{"compound": "In2GaAlN4", "space_group": "Ama2", "method": "GFN1-xTB (tight binding)", "energy per atom referenced to the I4̄ atomic arrangement [meV per atom]": 24.37}
{"compound": "FeCo₂Ga", "space_group": "Cmmm", "method": "PBEsol", "remark": "doubtful", "mean density of states in a window of roughly ±0.2 eV centred on EF [states/eV per atom]": 0.356, "spin polarization near EF [%]": 26.50}
{"compound": "ScInAl₂N₄", "space_group": "I4̄", "system": "-3% biaxial strain in the (001) plane", "method": "revTPSS", "calculated min. direct gap [eV]": 2.793}
{"compound": "PtAu", "space_group": "P4/mmm", "method": "LDA", "calculated band gap Eg [eV]": 0.00, "lab value": "Au0.5Pt0.5 (alloy): band gap 0 eV (metallic, no gap)"}